Crystal	Space group	System	experimental value	Theory	Result
tetragonal ordered Ba₀.₂₅Sr₀.₇₅BrI	I4mm, tetragonal	-	-	PBEsol	ε∞ (isotropic average) 4.260; static refractive index n(0) averaged over directions 2.064; optical anisotropy Δn (ne − no) 0.013
hexagonal Ag₃Cu₂Mg₃	P6̄2m, hexagonal	at the lattice parameters of Mg₃Pd₂Ag₃	-	r2SCAN	mean nearest-neighbour distance 2.736 angstrom; average Cu-site bond length (11 nearest neighbors) 2.774 angstrom
monoclinic ordered Ge₀.₁₂₅Si₀.₈₇₅	Cm, monoclinic	(001)-plane biaxial strain: -1.6%	-	r2SCAN	calculated smallest direct gap 1.156 eV
tetragonal ordered Mg₀.₈Zn₀.₂Se	I4/m, tetragonal	-	-	HSE06	calculated bandgap energy 1.9 eV
orthorhombic CdPb₃Te₄	Pmm2, orthorhombic	at the lattice parameters of CdHg₃Te₄	-	PBEsol	lowest zone-centre optic mode frequency (negative when imaginary) -33.64 cm^-1
zinc-blende MgSe	F-43m	+3% biaxial strain in the (001) plane	unstrained MgSe (zinc blende, F-43m): band gap 4.05 eV (300 K)	MN12-L	calculated smallest direct gap 3.145 eV
monoclinic AlCdLiS₃	Cm, monoclinic	-	-	HSE06	average Li-site bond length (4 nearest neighbors) 2.422 angstrom
trigonal LaLiTe₂	P3m1, trigonal	-	-	r2SCAN	atomic volume 35 Å3/atom
trigonal BiCoIn₂Sn	P3m1, trigonal	-	-	r2SCAN	enthalpy of formation 0.2 eV atom⁻¹
cubic AuBa₂Sb	Fm3̄m, cubic	-	-	PBEsol	lowest zone-centre optic mode frequency (negative when imaginary) 38.81 cm^-1; average κL at 300 K 0.469 W/(m K); isotropic average of the lattice thermal conductivity tensor at 300 K in the absence of isotopic disorder 0.470 W/(m K)
orthorhombic ordered BaSe₀.₂₅Te₀.₇₅	Pmmm, orthorhombic	pressure: 1.5 GPa	-	PBEsol	calculated smallest direct gap 1.390 eV
orthorhombic ordered WSi₀.₅Ge₁.₅	Amm2, orthorhombic	-	-	PET-MAD-S 1.6 (machine-learned potential)	atomic volume 15 Å3/atom